4H-SiC (P63mc), S on C's site next to interstitial N, 4H polytype, charge 0, spin 1/2, on the hexagonal site of C, about C1 symmetry, nucleus: C with 4 Si at 1.84 to 1.88 Å, 1.84 Å from the atom with the most spin; DD-PBE0 on HSE06 geometries (remark: this charge is never the stable one); isotropic HFCC for ¹³C: 38.5 MHz; ¹³C anisotropic hyperfine parameter b (A∥ = a + 2b): 2.06 MHz; N↑ − N↓ in the atom's Voronoi cell: 0.036 electrons